DFT results

[ωB97M-V//r2SCAN+rVV10] low-cristobalite SiO2(101) carrying 4.9 surface-bound NH2 species per nm², (cyclopentadienyl)tris(dimethylamido)hafnium adsorbed, 1.63 nm² surface unit cell (remark: not checked against measurements; the slab has a lower form; the surface is metastable, as it has a lower form): E_ads of the molecule (negative = bound) = -0.98 eV
[transition-state theory on optB88-vdW//r2SCAN+rVV10] bare Cu(111), reaction Ru(EtCp)(dmpd) → C14H19Ru* + H* (by C-H scission; Ru(EtCp)(dmpd) = (2,4-dimethylpentadienyl)(ethylcyclopentadienyl)ruthenium) at a full inhibitor layer of acetylacetone (enol) (bound by Hacac → C5H7O2* + ½ H2; 2.7 per nm²), 1.48 nm² cell, gas at 10 Pa (remark: not checked against measurements; an unconfirmed saddle; the inhibitors move aside, over an unknown barrier; with estimated vibrations): Arrhenius activation energy of the reaction from the adsorbed state at 250 °C = 2.13 eV, decadic logarithm of the rate coefficient in s⁻¹ for reaction out of the adsorbed state at 250 °C = -6.4, log10(k_−1/s⁻¹) for the reverse step at 250 °C = 6.4, log10 γ (γ = reaction probability per collision) at 250 °C = -18.6
[optB88-vdW//r2SCAN+rVV10] pristine Mo(110), reaction Si(OH)(OtBu)3 → Si(OH)(OtBu)2* + OtBu* (Si(OH)(OtBu)3 = tris(tert-butoxy)(hydroxy)silane) at a full inhibitor layer of (dimethylamino)trimethylsilane (bound by SiMe3(NMe2) → SiC5H14N* + ½ H2; 2.0 per nm²), 1.54 nm² surface unit cell (remark: not checked against measurements; a product has no bond to the surface, and might desorb; other bonds change too; the inhibitors move aside, over an unknown barrier): reaction energy from the separated reactants to the adsorbed products = 1.75 eV
[transition-state theory on r2SCAN+rVV10] Cu2O(100) with 5.6 bridging OH per nm² (a model of copper's native oxide), carrying the product of O-H* + MoF6 → O-MoF5* + HF, reaction MoF5* + H2 → MoHF4* + HF, 1.43 nm² cell, gas at 10 Pa (remark: not checked against measurements; other bonds change too; the precursor's own reaction is doubtful): −k_B d ln k_des/d(1/T) of the gaseous product at 250 °C = 0.69 eV, log₁₀ of the Arrhenius prefactor for desorption of the gaseous reaction product, in s⁻¹, at 250 °C = 15.6, 250 °C desorption rate constant of the gaseous product, as log10(k/s⁻¹) = 8.9
[ωB97M-V//r2SCAN+rVV10] hydroxylated m-ZrO2(-111), bridging OH coverage 4.5 nm⁻², reaction Ru(acac)2(CO)2 → Ru(acac)2(CO)* + CO (Ru(acac)2(CO)2 = bis(acetylacetonato)dicarbonylruthenium), 1.33 nm² surface unit cell (remark: not checked against measurements): reaction energy from the separated reactants to the adsorbed products = -1.20 eV, overall reaction energy, separated reactants to separated products = -0.63 eV, overall reaction energy, separated reactants to separated products (annealed surface) = -1.06 eV, desorption energy of the gaseous by-product = 0.57 eV
[HSE06-D3(BJ)//r2SCAN+rVV10] amorphous Al2O3 film surface with an areal OH density of 7.2/nm², reaction Mo(CO)6 → Mo(CO)5* + CO at a full inhibitor layer of octylphosphonic acid (bound by OctPO3H2 → OctPO3H2*; 4.5 per nm²), 1.11 nm² surface unit cell (remark: not checked against measurements; a structure isn't fully relaxed; from a constrained structure, not a true saddle; one patch of a glass that a learned potential made; the reference layer relaxed to a lower form; the slab has a lower form): ΔE_TS (vs. separated reactants) = 6.58 eV, activation barrier relative to the adsorbed state = 7.12 eV
[transition-state theory on r2SCAN+rVV10] disordered RuO2 layer on Ru(0001), with 3.8 OH per nm² (a model of ruthenium's native oxide), tetrakis(dimethylamido)hafnium adsorbed on a full inhibitor layer of bis(dimethylamino)dimethylsilane (bound by SiMe2(NMe2)2 + H* → SiC4H12N* + C2H7N; 1.9 per nm²), less one molecule per cell,, 1.57 nm² surface unit cell (remark: not checked against measurements; one patch of a glass that a learned potential made; with estimated vibrations): E_a(molecular desorption, 250 °C) in the Arrhenius rate law = 1.89 eV, log10 of the frequency factor for molecular desorption in s⁻¹ at 250 °C = 22.2, log10 of the rate coefficient for molecular desorption in s⁻¹ at 150 °C = -0.4, log10 of the rate coefficient for molecular desorption in s⁻¹ at 250 °C = 3.9, log10 of the rate coefficient for molecular desorption in s⁻¹ at 350 °C = 6.9
[transition-state theory on rev-vdW-DF2//r2SCAN+rVV10] clean (100)-oriented TiN surface, reaction Cu(dmap)2 → Cu(dmap)* + dmap* (Cu(dmap)2 = bis(1-dimethylamino-2-propoxo)copper), supercell area 1.78 nm², p_gas = 10 Pa (remark: this method missed its lab check on sticking probabilities; a higher saddle may lie on the way; a lower path may exist; a structure isn't fully relaxed; the adsorbed molecule has a nearly broken bond): Arrhenius activation energy of the reaction from the adsorbed state at 250 °C = 0.66 eV, decadic logarithm of the rate coefficient in s⁻¹ for reaction out of the adsorbed state at 250 °C = 6.7, log10 of the one-way (forward) rate per site in s⁻¹ at 250 °C, with no reverse reaction = 4.1
[r2SCAN+rVV10] hydroxylated monoclinic HfO2(-111), with 2.3 terminal OH and 2.3 bridging OH per nm², reaction HfCp(NMe2)3 → Hf(C5H5)(NMe2)2* + NMe2* (HfCp(NMe2)3 = (cyclopentadienyl)tris(dimethylamido)hafnium), 1.31 nm² cell (remark: not checked against measurements): reaction energy to the adsorbed products relative to the separated reactants (annealed surface) = -2.38 eV
[r2SCAN+rVV10] pristine Ru(0001), tricarbonyl(trimethylenemethane)ruthenium adsorbed on a full inhibitor layer of imidazole (bound by imidazole → C3H3N2* + ½ H2; 4.4 per nm²), 1.57 nm² surface unit cell (remark: not checked against measurements): E_ads of the molecule (negative = bound) = -0.64 eV
[transition-state theory on rev-vdW-DF2//r2SCAN+rVV10] pristine W(110), reaction Hf(NMe2)4 → Hf(NMe2)3* + NMe2* (Hf(NMe2)4 = tetrakis(dimethylamido)hafnium) at a full inhibitor layer of 1-octanethiol (bound by OctSH → C8H17S* + ½ H2; 6.1 per nm²), supercell area 1.48 nm², p_gas = 10 Pa (remark: not checked against measurements; from a constrained structure, not a true saddle; the inhibitors move aside, over an unknown barrier; with estimated vibrations): decadic logarithm of the rate coefficient in s⁻¹ for reaction out of the adsorbed state at 250 °C = -139.4
[optB88-vdW//r2SCAN+rVV10] β-Si3N4(0001) with Si-H and NH surface densities of 6.0 and 6.0 nm⁻², MoF6 adsorbed, 1.50 nm² surface unit cell (remark: not checked against measurements; includes a rearrangement of the surface; the adsorbed molecule has a nearly broken bond): E_ads of the molecule (negative = bound) = -1.39 eV
[transition-state theory on r2SCAN+rVV10] hydrogen-terminated 4H-SiC(0001) surface with one H bonded to each topmost Si, tetrakis(ethylmethylamido)hafnium adsorbed, 1.56 nm² surface unit cell (remark: not checked against measurements; on the hexagonally stacked one of this polytype's two terraces): log10 of the rate coefficient for molecular desorption in s⁻¹ at 150 °C = 12.4
[transition-state theory on r2SCAN+rVV10] amorphous WO3, OH coverage 4.1 nm⁻² (native WOx model), H2O adsorbed on a full inhibitor layer of trimethoxy(propyl)silane (bound by Si(nPr)(OMe)3 + H* → SiC5H13O2* + CH4O; 2.0 per nm²), 1.46 nm² surface unit cell (remark: this method missed its lab check on layers' densities and losses; one patch of a glass that a learned potential made): E_a(molecular desorption, 250 °C) in the Arrhenius rate law = 0.26 eV, log10 of the frequency factor for molecular desorption in s⁻¹ at 250 °C = 14.9, log10 of the rate coefficient for molecular desorption in s⁻¹ at 150 °C = 11.8, log10 of the rate coefficient for molecular desorption in s⁻¹ at 250 °C = 12.4, log10 of the rate coefficient for molecular desorption in s⁻¹ at 350 °C = 12.8, log10 of the rate coefficient for molecular desorption in s⁻¹ at 450 °C = 13.0
[optB88-vdW//r2SCAN+rVV10] (0001) facet of hexagonal La2O3 bearing 10.0 hydroxyl (OH) groups per square nanometer, reaction MoCl5 → MoCl4* + Cl* at a full inhibitor layer of butanethiol (bound by BuSH + OH* → C4H9S* + H2O; 5.8 per nm²), less one molecule per cell,, 1.20 nm² surface unit cell (remark: not checked against measurements; other bonds change too; the inhibitors move aside, over an unknown barrier; the slab has a lower form; the surface has many forms, and lower ones may exist): reaction energy from the separated reactants to the adsorbed products = -0.44 eV
[transition-state theory on r2SCAN+rVV10] amorphous MoO3 with 4.1 × 10¹⁴ OH/cm² (model of Mo native oxide), reaction MoCp2H2 → MoH(C5H5)2* + H* (MoCp2H2 = bis(cyclopentadienyl)dihydridomolybdenum), supercell area 1.46 nm², p_gas = 10 Pa (remark: this method missed its lab check on sticking probabilities; one patch of a glass that a learned potential made; the path was followed in a higher electronic state): log10 of the prefactor of the reaction from the adsorbed state in s⁻¹ at 250 °C = 13.0, decadic logarithm of the rate coefficient in s⁻¹ for reaction out of the adsorbed state at 250 °C = 0.7, log10(k_−1/s⁻¹) for the reverse step at 250 °C = 12.2, log10 of the one-way (forward) rate per site in s⁻¹ at 250 °C, with no reverse reaction = 0.7